- monolayer ZrSe3 on PdTe2: r2SCAN+rVV10 unrelaxed work of adhesion 0.289 J/m², height of the monolayer above the substrate surface 3.457 Å, WF of the contact 4.800 eV, sheet-induced vacuum level shift 0.143 eV